Calculated properties

When Si on Hf's site next to Si on Hf's site in HfO2 in Pca21 (charge -1, spin 1/2, about C1 symmetry, nucleus: O with 2 Si at 1.69 to 1.81 Å and 1 Hf at 2.53 Å, 1.69 Å from the atom with the most spin) is calculated with HSE06 (remark: this charge is never the stable one; the electron may be partly the host's own; the sign means little, as η is near 1), the quadrupole coupling eQVzz/h of ¹⁷O is -5.06 MHz and the field-gradient asymmetry η is 0.90.
We ran r2SCAN on HSE06 geometries on Pb on Zr's site in monoclinic ZrO2 in P21/c (charge +1, spin 1/2, about C1 symmetry, nucleus: O with 2 Zr at 2.08 to 2.13 Å, 1 O at 2.31 Å and 1 Pb at 2.49 Å, with the most spin) and found that its quadrupole coupling eQVzz/h of ¹⁷O is -9.34 MHz and its net spin on the atom (in its Voronoi cell) is 0.502 electrons.